Computed values

AuAgZn2 (Fm-3m), on the lattice of ScAgZn2
functional: rSCAN
density of electronic states g(E) within roughly 0.2 eV on either side of the Fermi level: 0.236 states/eV per atom
average electron speed at the Fermi level: 14.67 10⁵ m/s

WMoRu5Cu (Amm2), on the lattice of WMoRu5Ag
functional: PBEsol
density of electronic states g(E) within roughly 0.2 eV on either side of the Fermi level: 0.835 states/eV per atom

MgScZr2 (P4mm, tetragonal)
functional: PBEsol
density of electronic states g(E) within roughly 0.2 eV on either side of the Fermi level: 1.141 states/eV per atom
average electron speed at the Fermi level: 2.009 10⁵ m/s
isotropic shear modulus μ (Hill approximation): 30.59 GPa
VRH Young's modulus: 79.78 GPa
C11: 117.5 GPa
C12: 31.36 GPa

ScNbC2 (R-3m, rhombohedral), on the lattice of TiNbC2
functional: HSE06
density of electronic states g(E) within roughly 0.2 eV on either side of the Fermi level: 0.104 states/eV per atom

Zr4CoAg (P4/mmm)
functional: WC
density of electronic states g(E) within roughly 0.2 eV on either side of the Fermi level: 0.672 states/eV per atom
spin polarization near the Fermi level: -3.06 %
maximum local spin moment: 0.844 μ_B

Ga4N3As (P3m1)
functional: LDA
density of electronic states g(E) within roughly 0.2 eV on either side of the Fermi level: 0.110 states/eV per atom

SrPb2Bi (P4/mmm, tetragonal), -0.8% biaxial strain in the (110) plane
functional: sX-LDA
density of electronic states g(E) within roughly 0.2 eV on either side of the Fermi level: 0.526 states/eV per atom
average electron speed at the Fermi level: 6.294 10⁵ m/s

Si4CGe3 (Amm2)
functional: r2SCAN
density of electronic states g(E) within roughly 0.2 eV on either side of the Fermi level: 0.055 states/eV per atom

Mg2Sc2Cu (I4/mmm, tetragonal), -1.5% uniaxial strain along [100], other dimensions held
functional: OFR2
density of electronic states g(E) within roughly 0.2 eV on either side of the Fermi level: 0.720 states/eV per atom

ScFe4Au (F-43m)
functional: r2SCAN
density of electronic states g(E) within roughly 0.2 eV on either side of the Fermi level: 0.677 states/eV per atom
spin polarization near the Fermi level: -68.19 %
maximum local spin moment: 2.686 μ_B

Ba2NiCu (Amm2), on the lattice of Ba2PtCu
functional: PBEsol
density of electronic states g(E) within roughly 0.2 eV on either side of the Fermi level: 0.802 states/eV per atom
average electron speed at the Fermi level: 3.267 10⁵ m/s
polarization-averaged intraband plasma energy: 3.208 eV
orientation-averaged ρλ product: 20.02 10⁻¹⁶ Ω m²

Pt4Ag (R-3m, rhombohedral)
functional: HSE06
density of electronic states g(E) within roughly 0.2 eV on either side of the Fermi level: 0.803 states/eV per atom

TiVMoPt (F-43m, cubic)
functional: r2SCAN
density of electronic states g(E) within roughly 0.2 eV on either side of the Fermi level: 1.059 states/eV per atom
average electron speed at the Fermi level: 2.520 10⁵ m/s
polarization-averaged intraband plasma energy: 3.766 eV
orientation-averaged ρλ product: 10.47 10⁻¹⁶ Ω m²

Mo (Im-3m), -1.5% uniaxial strain along [001]
functional: HSE06
density of electronic states g(E) within roughly 0.2 eV on either side of the Fermi level: 0.445 states/eV per atom
average electron speed at the Fermi level: 9.719 10⁵ m/s

Ca2BiSb2 (Immm, orthorhombic)
functional: PBEsol+SOC
density of electronic states g(E) within roughly 0.2 eV on either side of the Fermi level: 0.391 states/eV per atom

HfZr2C2 (R-3m, rhombohedral)
functional: r2SCAN
density of electronic states g(E) within roughly 0.2 eV on either side of the Fermi level: 0.412 states/eV per atom
polarization-averaged intraband plasma energy: 3.234 eV
in-plane Drude plasma frequency: 3.573 eV
c-axis Drude plasma frequency: 2.417 eV
orientation-averaged ρλ product: 20.52 10⁻¹⁶ Ω m²
resistivity–mean free path product in the basal plane: 16.95 10⁻¹⁶ Ω m²

Zn4Al (C2/m, monoclinic)
functional: r2SCAN
density of electronic states g(E) within roughly 0.2 eV on either side of the Fermi level: 0.267 states/eV per atom

ZrTiSn (P4/nmm)
functional: SCAN
density of electronic states g(E) within roughly 0.2 eV on either side of the Fermi level: 0.911 states/eV per atom

MgCoGe (P4/nmm), +1.5% biaxial strain in the (001) plane, other dimensions held
functional: optPBE-vdW
density of electronic states g(E) within roughly 0.2 eV on either side of the Fermi level: 0.731 states/eV per atom
ΔE vs. the undeformed cell: 4.511 meV per atom
mean in-plane normal stress in the tension-positive convention: 2.911 GPa

Cu3BS4 (I-42m, tetragonal)
functional: r²SCAN+D3(BJ)-ATM+SOC
density of electronic states g(E) within roughly 0.2 eV on either side of the Fermi level: 0.597 states/eV per atom

V2Co (Fmmm, orthorhombic)
functional: r²SCAN+rVV10
density of electronic states g(E) within roughly 0.2 eV on either side of the Fermi level: 1.261 states/eV per atom
average electron speed at the Fermi level: 2.875 10⁵ m/s

Zr3Nb3SiAs2 (P-62m, hexagonal)
functional: PBEsol+SOC
density of electronic states g(E) within roughly 0.2 eV on either side of the Fermi level: 1.182 states/eV per atom

Sc2HfPt2 (P-3m1, trigonal)
functional: LDA
density of electronic states g(E) within roughly 0.2 eV on either side of the Fermi level: 0.618 states/eV per atom

Ta2AuZn (P4/mmm, tetragonal)
functional: rVV10
density of electronic states g(E) within roughly 0.2 eV on either side of the Fermi level: 0.598 states/eV per atom
average electron speed at the Fermi level: 5.204 10⁵ m/s